First-principles data

1. α-alumina (R-3c), indium-for-aluminum substitution (InAl), net spin 0 μB at charge 0 and 1 μB at charge -1: DD-r2SCAN (remark: one charge is never the lowest (negative U); from an extrapolated curve; such values missed their lab check) Franck–Condon energy E_FC in final charge state -1, from the ground-state geometry of initial charge state 0 1.63 eV, mean number of phonons emitted (Huang–Rhys factor) on relaxing in charge state -1 from the charge 0 geometry 34
2. amorphous Ga-Zn-O with Ga:Zn = 1:5, O atom (bonded to 1 Ga and 2 Zn; 2.87 Å from the defect) at an O vacancy with one H 2.3 Å away (charge -1; as H on metal; the missing O was bonded to 1 Ga and 3 Zn; the metals nearest to the vacant site are Zn at 1.3 Å, Ga at 1.5 Å, Zn at 2.0 Å, Zn at 2.4 Å and Zn at 3.5 Å): r²SCAN (remark: such values missed their lab check; a learned potential made the glass; metals trap two of the electrons, and in HSE06 such forms are almost never as stable as charge +1) C_Q(¹⁷O) 3.19 MHz, quadrupolar asymmetry parameter η_Q 0.25
3. silicon-I, gold–antimony defect pair (AuSi–SbSi), charge 0, spin 1, about C3v symmetry, nucleus: Si with 3 Si at 2.33 to 2.35 Å and 1 Sb at 2.53 Å, 4.17 Å from the atom with the most spin, mean of 3 alike: DD-PBE0 on HSE06 geometries (remark: the ground state is unsure; the isotropic part lacks core polarization) ²⁹Si isotropic hf coupling (A_xx + A_yy + A_zz)/3 -1.83 MHz, axial component b of the ²⁹Si hyperfine tensor (A∥ = a + 2b) -1.18 MHz
4. pristine NiSi(010) in the Pnma setting with b as the smallest lattice parameter, C atom (bonded to H and 2 C, and to Ni of the surface) of intact adsorbed pyrrole, coverage 0.89 per nm²: r2SCAN on r2SCAN+rVV10 geometries (remark: the thin slab distorts; the surface is metastable, as it has a lower form) initial-state Bader charge of C (no core hole) -0.05 e, atoms-in-molecules (AIM) charge on C with the core vacancy present and its charge counted -1.20 e, increase in the adsorbate's Bader electron population with the core hole (an overestimate of the charge transfer) 0.81
5. amorphous In-Ga oxide (In:Ga = 3:1), In atom (bonded to 6 O; 3.96 Å from the defect) at an O vacancy holding two H (charge +2; as one H on metal and a hydroxyl; the missing O was bonded to 3 In and 1 Ga; nearest metals In at 2.1 Å, Ga at 2.2 Å, In at 2.2 Å, In at 2.5 Å and In at 3.4 Å): r²SCAN (remark: such values missed their lab check, which had only other elements; a learned potential made the glass) ¹¹⁵In NQCC (C_Q) -249 MHz, quadrupolar asymmetry parameter η_Q 0.16
6. W-doped rutile GeO2 (P42/mnm) with 4.17% of the Ge sites substituted (1.5×10²¹ cm⁻³), periodic array of neutral dopants, at the undoped r2SCAN lattice, site symmetry mmm, no spin-orbit coupling: TASK on r2SCAN geometries (remark: not checked against measurements; another form is close in energy, and other methods may prefer it) ε̄_d(maj) − E_V of the W d level in the conduction band, majority spin 3.92 eV, lower edge of the majority-spin W d band in the conduction band relative to the VBM 3.88 eV, maximum energy of the majority-spin W d-like conduction-band resonance above E_VBM 3.95 eV, occupation of the W d level in the conduction band in the majority-spin channel 0.0 %, W site-projected fraction of the majority-channel W d-like CB states 75 %
7. hafnon (hafnium silicate), yttrium–yttrium defect pair (YHf–YHf), in its lowest form at each charge: DD-r2SCAN (remark: the supercell may bias an open shell's anisotropy; not checked against measurements) formation energy sensitivity to equibiaxial tensile strain in the (001) plane for the defect with charge 0, ∂E_form/∂ε -423 meV/%, minimum ∂E_form/∂ε over orientations, uniaxial tension along [100] with lateral relaxation, charge state 0 -262 meV/%, strain derivative of the defect formation energy for uniaxial stress along [100] (tensile strain positive), charge state 0, maximum over defect orientations -139 meV/%
8. vitreous Zn2SiO4, reaction Zn-O + H2 → Zn-H + H-O of one molecule with one Zn-O bond, at one 3.4 Å bond picked for a low transition state, with the attacked Zn bonded to 3 O, and the leaving O to 1 Si and 1 Zn at angles of 107° and 120° to the bond: r2SCAN+rVV10 (remark: barely checked against measurements; a learned potential made the glass; other bonds change too; probably about 0.2 eV too low, to judge by coupled cluster on molecules; the search is unsure in glasses with a metal; reducing the cations instead may be far more favourable; the attacked bond doesn't fully break; counted from a lower form of the glass) barrier height ΔE‡ relative to the infinitely separated molecule and glass 0.00 eV
9. acetylacetone (enol) adsorbed on α-cristobalite SiO2(101) with 4.9 NH2 per nm², coverage 0.61 per nm², intact: r2SCAN+rVV10 (remark: the surface is metastable, as it has a lower form) shortest N-H···O hydrogen bond length, from surface H to acceptor O 2.00 Å
10. monoclinic hafnium oxide (P2_1/c), sulfur–tin defect pair (SO–SnHf), charge 0, on the O site with 3 Hf at 2.04 to 2.14 Å, atom: S with 1 Sn at 2.31 Å, 4 Hf at 2.43 to 3.12 Å and 6 O at 2.69 to 2.89 Å, part of the defect: r2SCAN ΔSCF (remark: such values missed their lab check, which had only other elements) ΔE_B(S 2p) relative to S_O (q = 0) 0.49 eV, initial-state contribution to the S 2p core-level shift relative to substitutional S on the O site in charge state 0 0.58 eV, final-state relaxation contribution to the S 2p BE shift (reference: S on the O sublattice at charge 0) -0.09 eV
11. carbon (C) (Fd-3m), gold on a lattice site (AuC), charge 0, spin 3/2, about Td symmetry, nucleus: C with 4 C at 1.52 to 1.54 Å, 5.07 Å from the atom with the most spin, mean of 12 alike: DD-PBE0 on HSE06 geometries ¹³C Fermi contact term a 2.01 MHz, dipolar part of the ¹³C hyperfine interaction, (A∥ − A_iso)/2 0.44 MHz, atomic spin population (Voronoi partitioning) 0.008 electrons
12. a-In–Ga–Zn–O with cation ratio In:Ga:Zn = 10:1:1, In atom (bonded to 6 O; to 5 O without the defect; 2.86 Å from the defect) at interstitial H (charge -1; as a hydroxyl; nearest metals Ga at 2.5 Å, In at 2.7 Å, In at 2.9 Å, In at 2.9 Å and In at 2.9 Å): r²SCAN (remark: not checked against measurements; a learned potential made the glass; metals trap two of the electrons, and in HSE06 such forms are almost never as stable as charge +1; without the cell's charged background, about 0.2 eV higher per unit of positive charge; with the core hole its sign may differ) ΔE_B(In 1s, initial state) with respect to the pristine-film In average -0.16 eV, initial-state indium 1s core-electron binding energy minus that of the same atom without the defect 0.00 eV
13. gas-phase proton-transfer reaction MoCl2F4 + HCl → MoCl3F3 + HF: transition-state theory with Eckart tunneling on PBE0-D3(BJ)//ωB97X-D3(BJ) (remark: the same calculation in ωB97M-V missed its lab check on rates) decadic logarithm of the reaction rate constant in cm³ per molecule per second at 100 °C in the high-pressure limit -25.2, decadic logarithm of the reaction rate constant in cm³ per molecule per second at 200 °C in the high-pressure limit -22.8, decadic logarithm of the reaction rate constant in cm³ per molecule per second at 300 °C in the high-pressure limit -21.1, decadic logarithm of the reaction rate constant in cm³ per molecule per second at 400 °C in the high-pressure limit -19.9
14. the reaction Al(C2H5)3* → Al(C2H5)2* + C2H5* on Al-terminated RuAl(100) precovered with 11.2 F per nm², 1.07 nm² cell: harmonic transition-state theory on optB88-vdW//rev-vdW-DF2 (remark: the same calculation in rev-vdW-DF2 missed its lab check on clean surfaces' barriers; the layer rearranges into a higher form than its reference, and a lower one may exist; it may split as it lands; may be too fast, as any rise to the separated fragments isn't counted) decadic logarithm of the forward rate coefficient in s⁻¹ at 200 °C 12.3, decadic logarithm of the forward rate coefficient in s⁻¹ at 300 °C 12.4, decadic logarithm of the forward rate coefficient in s⁻¹ at 400 °C 12.5
15. wurtzite zinc oxide, bromine diffusing interstitially, path: the lowest for long-range travel, charge -1: r²SCAN (remark: a rival form or path lies close; not checked against measurements) lowest eigenvalue of the saddle-point elastic dipole tensor relative to the orientation-averaged ground state (positive for lattice expansion) -9.1 eV, middle eigenvalue of ΔP = P_saddle − ⟨P_ground state⟩, with ⟨ ⟩ the average over orientations (positive for lattice expansion) -5.3 eV, highest principal value of the activation elastic dipole tensor (saddle point minus orientation-averaged ground state, positive for expansion) -0.9 eV
16. 3C-SiC (F-43m) with Tl on 6.25% of the Si sites (3.0×10²¹ cm⁻³), periodic array of neutral dopants, at the undoped r2SCAN lattice, no spin-orbit coupling: LAK on r2SCAN geometries (remark: not checked against measurements; its carriers are neither clearly free nor bound; the valence band edge is ill-defined) doping-induced energy shift of the lowest VBM sublevel, minority spin -0.567 eV, spectral weight of the lowest sublevel of the split VB edge for minority spin 37 %, doping-induced shift of the second-lowest level of the split valence band edge (minority spin) 0.411 eV, 2nd-lowest E_v sublevel spectral weight (minority spin) 53 %
17. an N vacancy with added H near the interface of h-BN on monolayer MoS2, 1.8 Å into the h-BN from interface 1: HSE06+D3(BJ) (remark: one site in one model; includes a wider rearrangement of the stack; its depth differs with its charge; this method missed its lab check) E(+2/0) − E_v, 1L-MoS2 0.89 eV
18. gas-phase protolytic ligand exchange between IrCl(CO)3 and (CH3)2NNH2 forming Ir(CH3N(CH3)NH)(CO)3 and HCl: PBE0-D3(BJ)//ωB97X-D3(BJ) (remark: the same calculation in ωB97M-V missed its lab check on transition metals' reaction enthalpies) molar reaction enthalpy Δ_rH at T = 298 K 71.0 kJ mol⁻¹
19. AlOs (Pm-3m), vacancy-mediated scandium diffusion, starting from Sc on Os's site and a vacancy of Os, whose lowest pair has Sc moved to Al's site, rich limits set by the pure elements or spontaneous vacancies, ignoring other compounds: optB86b-vdW on r2SCAN geometries (remark: the same calculation in r2SCAN missed its lab check; an upper bound; diffusion in real samples may be far faster) diffusion activation energy at the equilibrium vacancy concentration under Os-rich conditions 3.98 eV, diffusion activation energy at the equilibrium vacancy concentration under Al-rich conditions 3.25 eV
20. Dy2O3 (Ia-3), Bi on Dy's site, on the 8a site with 6 O neighbours at a mean 2.28 Å: r2SCAN with HSE06 band edges (remark: spin-orbit coupling matters here, and is left out; the host's gap may be too narrow; 4f levels left out) trap level E_t − E_v (+2/0) 1.73 eV, trap depth E_c − E_t (+2/0) 3.72 eV, trap level E_t − E_v (0/-2) 4.73 eV, trap depth E_c − E_t (0/-2) 0.72 eV
21. tantalum hemicarbide (Ta2C) (P-3m1), vacancy-mediated sodium diffusion, on Ta's site, paired with a vacancy of Ta: optB86b-vdW on r2SCAN geometries (remark: not checked against measurements; activation energies built on it missed their lab check) migration barrier within the (001) plane 3.89 eV, upper bound on the migration barrier for three-dimensional diffusion 6.54 eV, highest saddle-point energy for solute jumps, relative to the most stable solute–vacancy pair 2.51 eV
22. SnCl2 + SiH2I2 → SnClI + SiH2ClI (gas-phase ligand exchange): transition-state theory with Eckart tunneling on CCSD(T)//ωB97X-D3(BJ) (remark: not checked against measurements; its basis overbinds saddles with such heavy atoms, so the barrier is probably too low) decadic logarithm of the reaction rate constant in cm³ per molecule per second at 100 °C in the high-pressure limit -20.6, decadic logarithm of the reaction rate constant in cm³ per molecule per second at 200 °C in the high-pressure limit -19.5, decadic logarithm of the reaction rate constant in cm³ per molecule per second at 300 °C in the high-pressure limit -18.8, decadic logarithm of the reaction rate constant in cm³ per molecule per second at 400 °C in the high-pressure limit -18.2
23. HfZrO4 (Pc), Al on Hf's site next to Y on Hf's site, polar orthorhombic phase, Hf and Zr in alternate (001) planes, charge -1, spin 1/2, about C1 symmetry, nucleus: O with 1 Zr at 2.06 Å, 1 Hf at 2.10 Å and 1 Y at 2.14 Å, 2.92 Å from the atom with the most spin: HSE (remark: this charge is never the stable one) ¹⁷O isotropic hyperfine coupling constant -4.06 MHz, ¹⁷O dipolar hyperfine coupling T (A∥ = a_iso + 2T) -3.54 MHz, ¹⁷O C_Q 1.45 MHz, electric field gradient asymmetry parameter 0.84, atomic spin population (Voronoi partitioning) 0.019 electrons, integrated s spin density inside the atomic PAW sphere 0.001 electrons
24. a-InGaZnO4 (low density, 4.75 g/cc), O atom (of a hydroxyl; neighbours Ga at 1.94 Å (which has 4 O), Zn at 2.19 Å (4 O), Zn at 2.21 Å (4 O); H at 0.989 Å; 0.99 Å from the defect) at interstitial H (charge +1; as a hydroxyl; nearest metals Ga at 2.4 Å, Ga at 2.6 Å, Zn at 2.7 Å, Zn at 2.9 Å and In at 3.2 Å): r2SCAN with half a core hole (remark: such values missed their lab check; a learned potential made the glass) O K-edge XAS onset shift vs. the same atom in the defect-free structure 2.20 eV, O K-edge NEXAFS centroid shift referenced to the same atom without the defect 1.17 eV